InGaZnO4 in the amorphous state, In atom (bonded to 5 O; 2.73 Å from the defect) at interstitial H (charge -1; as a hydroxyl; nearest metals Ga at 2.4 Å, In at 2.5 Å, In at 2.7 Å, In at 2.9 Å and In at 3.1 Å) / LAK on r2SCAN geometries (remark: such values missed their lab check, which had only other elements; a learned potential made the glass; metals trap two of the electrons, and in HSE06 such forms are almost never as stable as charge +1; includes a lasting rearrangement of the glass) / ¹¹⁵In NMR quadrupolar coupling parameter C_Q 325 MHz